DFT results

compound, symmetry, system, method, remark, result
MgZn₂S₃, Cmc2₁, "(100) slab, 17.4 Å film", HSE06 hybrid DFT, -, average nearest-neighbor distance ⟨d_NN⟩ 2.335 Å; film thickness (nucleus to nucleus) 15.89 Å; min. internuclear distance 2.247 Å
FeHgO, C2/m, -, MGGAC, -, net magnetic moment μ 1.18 μB per atom
MoCr₃Rh₄, I4/mmm, "(100) slab, 5.6 Å film", DFT-LDA, not the ground state; doubtful: it includes the strain energy of another functional's geometry, specific surface energy 3.36 J/m^2
SrZrPdTe3, P21/m, "(010) surface, 6.2 Å film", r2SCAN meta-GGA, -, work function φ 4.32 eV
MgCu₅, P6/mmm, "neutral Cu-site vacancy (V(Cu)) (12-fold site), 36-atom cell", r2SCAN meta-GGA, -, average outward relaxation of the first-neighbor shell around the defect -0.037 Å; largest displacement of a host atom 0.155 Å
AlBiS₂, R-3m, "(11-20) slab, 7.0 Å film", HISS, -, E_vac − E_VBM 5.00 eV
PdZn₅, Amm2, "(110) slab, 5.8 Å film", DFT (PBEsol), doubtful, density of states within about 0.2 eV of the Fermi energy 0.431 states/eV per atom
CsAlTe₃, P2₁/c, "neutral Te interstitial (Teᵢ), 40-atom cell, from the pure elements", HSE06 hybrid DFT, doubtful: it includes the strain energy of another functional's geometry, E_f 1.08 eV